| crystal | symmetry | case | method | ⁶⁹Ga nuclear quadrupole coupling eQV_zz/h [MHz] | spin density integrated over the atom's Voronoi cell [electrons] |
|---|---|---|---|---|---|
| wurtzite GaN | P6$_3$mc, #186 | cadmium dopant on a gallium site complexed with a magnesium dopant on a gallium site (CdGa–MgGa), charge 0, spin 1, about Cs symmetry, nucleus: Ga with 4 N at 1.92 to 1.95 Å, 3.82 Å from the atom with the most spin, mean of 2 alike | DD-PBE0 on HSE06 geometries | -5.20 | 0.000 |